Simulation summary

crystal	space group	case	theory	remark	result
chalcopyrite CuInS2	-	Se-on-In substitution (SeIn), site fraction 1/8	r2SCAN	-	substitution energy 3.46 eV
CoAu3Cu2Sn6(100) surface	C2/m	film 13.0 angstroms in thickness	HSE06	-	N(E) within ~0.2 eV of E_F 0.381 states/eV per atom
PtSbSe(11-20) surface	P3m1	film 11.7 angstroms in thickness	r2SCAN	-	N(E) within ~0.2 eV of E_F 0.243 states/eV per atom
MgHf5Ir6(001) surface	Immm	film 6.5 angstroms in thickness	r2SCAN	doubtful	N(E) within ~0.2 eV of E_F 0.657 states/eV per atom
TaNi4Al5(110) surface	P4/mmm	film 6.0 angstroms in thickness	HSE12s	-	calculated bandgap 0.00 eV
KCaBrI2(010) surface	P2_1/m	film 4.6 angstroms in thickness	r2SCAN	-	surface energy per unit area 0.15 J/m^2
BaSrGe2	Pmc2_1	neutral Sr vacancy (VSr), 32-atom simulation cell, with respect to the elemental phases	PBEsol	-	E_f 2.09 eV
HfNbTi3C5	I4mm	neutral Ti vacancy (VTi) (site 2 of 3), 50-atom simulation cell, with respect to the elemental phases	HSE06	doubtful: it includes the strain energy of another functional's geometry	E_f 9.47 eV
Bi2OS2	C2/m	atomically thin sheet, 2 ML	rVV10	-	harmonic mean of the directional hole effective masses 1.112 m0
K2NaIrH6(110) surface	Fm-3m	film 8.5 angstroms in thickness	PBEsol	-	surface energy per unit area 0.47 J/m^2
Mg2CdZnSe4(11-20) surface	P3m1	film 6.3 angstroms in thickness	r2SCAN	-	surface energy per unit area 0.43 J/m^2
RaBe2P2(100) surface	I4/mmm	film 9.4 angstroms in thickness	r2SCAN	-	ionization potential (IP) 3.92 eV